Task: estimate the vdW-DF-C09 result for tetragonal GaAgGeSe₄ (I-4, no. 82).
Answer: hole effective mass (harmonic mean over directions) 0.235 m_0, Voigt–Reuss–Hill shear modulus 19.81 GPa, Hill Young's modulus EH 50.98 GPa, second-order elastic constant C11 53.46 GPa and second-order elastic constant C12 27.24 GPa

Task: estimate the AM05 result for tetragonal Ba₂ZnF₆ (barium zinc fluoride) (I4/mmm, no. 139) ((110)-plane biaxial strain: -3%).
Answer: V/N 14.4 Å³/atom